Computed values

β-FeMoO₄
functional: r2SCAN+U with independent particles and r2SCAN+U's gap, where absorption reaches 1 per μm
photon energy at α = 1 × 10⁴ cm⁻¹: 2.09 eV

V₃MoO₆ (space group R3)
functional: r2SCAN+U, with HSE06's ε∞
maximum zone-center phonon frequency with LO-TO splitting: 697 cm⁻¹
zero-frequency birefringence: 0.126

HgIn₂S₄ thiospinel(2 1 0) surface
functional: r2SCAN+rVV10
surface energy γ: 0.65 J/m²

Zr4ZnGa3 (space group Imm2)
functional: r2SCAN
volume per atom: 19.2 A^3/atom